a 2-atom Ni cluster on α-cristobalite SiO2(101) with 2.4 OSiMe3 and 2.4 OH per nm², unreacted with the surface by DFT-PBEsol (remark: the same calculation in r2SCAN+rVV10 missed its lab check; an atom lies within the surface; rests on an intact structure that is metastable against reacting with the surface) -> energy change on going from the flat-lying to the heaped or upright form 0.41 eV
Zn_2 on clean GaN(10-10), unreacted with the surface by rev-vdW-DF2 (remark: the same calculation in r2SCAN+rVV10 missed its lab check) -> energy change on going from the flat-lying to the heaped or upright form 0.39 eV
Nb5/Pt(111), unreacted with the surface by r2SCAN+rVV10 (remark: this method missed its lab check; the program warned about an electronic state) -> energy change on going from the flat-lying to the heaped or upright form 1.07 eV
a 3-atom Fe cluster on bare β-Si3N4(0001), unreacted with the surface by rev-vdW-DF2 (remark: the same calculation in r2SCAN+rVV10 missed its lab check; an atom lies within the surface; the surface is metastable, as it has a lower form) -> energy change on going from the flat-lying to the heaped or upright form 1.35 eV